According to RPBE, Ni2Al3 in P-3m1 (D513 structure, in shear on (10-11) along [-12-10], other stresses relaxed) (remark: the indices depend on the axes' setting, which may be turned 180° about c from the usual one) has a Cauchy shear stress τ under 21% shear deformation of 13.4 GPa, a Cauchy shear stress τ under 24.5% shear deformation of 14.2 GPa, a Cauchy shear stress τ under 26.2% shear deformation of 14.2 GPa, a Cauchy shear stress τ under 28% shear deformation of 14.2 GPa and a Cauchy shear stress τ under 31.5% shear deformation of 12.7 GPa.
At the r2SCAN level, Al3 Ir1 in P63/mmc, No. 194 (Na3As-type, (0001)[-12-10] shear, other stress components relaxed) (remark: past the first instability in r2SCAN) shows a Cauchy shear stress τ under 21% shear deformation of 10.1 GPa, a Cauchy shear stress τ under 24.5% shear deformation of 10.5 GPa, a Cauchy shear stress τ under 28% shear deformation of 11.0 GPa, a Cauchy shear stress τ under 31.5% shear deformation of 10.9 GPa and a Cauchy shear stress τ under 35% shear deformation of 9.68 GPa.
At the r2SCAN level, CoSi in P213 (B20 structure, in shear on (001) along [010], other stresses relaxed) shows a Cauchy shear stress τ under 16.4% shear deformation of 16.8 GPa, a Cauchy shear stress τ under 17.5% shear deformation of 16.6 GPa and a Cauchy shear stress τ under 21% shear deformation of 12.5 GPa.
At the PBEsol level, Al1 C1 Ti2 in P63/mmc, No. 194 (MAX phase, shear on the (0001) plane in the [2-1-10] direction, all other stress components relaxed) shows a Cauchy shear stress τ under 15.8% shear deformation of 10.5 GPa and a Cauchy shear stress τ under 17.5% shear deformation of 9.69 GPa.
At the RPBE level, Cu1 Zn1 in Pm-3m, No. 221 (under (112)[-1-11] shear, all other stress components relaxed) (remark: so low a stress is rough, and there may be a later peak; past the peak, where the crystal may have given way) shows a Cauchy shear stress τ under 5.2% shear deformation of 0.32 GPa.
At the RPBE level, an ordered alloy with B on 1 of 2 Al sites in Al1 N1 in P63mc, No. 186 (wurtzite, neutral AlBN2 cell (Cm), whole (0001) planes of B, shear on the (10-10) plane in the [-12-10] direction, other stresses relaxed) (remark: the cell distorts with no load, and only one orientation of that was followed; B has broken a bond, so the cell is no longer wurtzite) shows a Cauchy shear stress τ under 1.4% shear deformation of 1.22 GPa, a Cauchy shear stress τ under 3.5% shear deformation of 2.82 GPa, a Cauchy shear stress τ under 7% shear deformation of 4.85 GPa, a Cauchy shear stress τ under 10.5% shear deformation of 6.14 GPa, a Cauchy shear stress τ under 12.2% shear deformation of 6.50 GPa and a Cauchy shear stress τ under 14% shear deformation of 6.70 GPa.
According to PBEsol, Ga1 Sb1 in F-43m, No. 216 (under (001)[100] shear, all other stress components relaxed) has a Cauchy shear stress τ under 1.4% shear deformation of 0.56 GPa, a Cauchy shear stress τ under 3.5% shear deformation of 1.38 GPa, a Cauchy shear stress τ under 7% shear deformation of 2.68 GPa, a Cauchy shear stress τ under 10.5% shear deformation of 3.92 GPa, a Cauchy shear stress τ under 14% shear deformation of 4.96 GPa and a Cauchy shear stress τ under 17.5% shear deformation of 5.58 GPa.
At the PBEsol level, O2 Ti1 in I41/amd, No. 141 (anatase, shearing (010) planes in the [100] direction, other stresses allowed to relax) shows a Cauchy shear stress τ under 1.4% shear deformation of 0.85 GPa, a Cauchy shear stress τ under 3.5% shear deformation of 2.12 GPa, a Cauchy shear stress τ under 7% shear deformation of 4.25 GPa, a Cauchy shear stress τ under 10.5% shear deformation of 6.39 GPa and a Cauchy shear stress τ under 14% shear deformation of 8.53 GPa.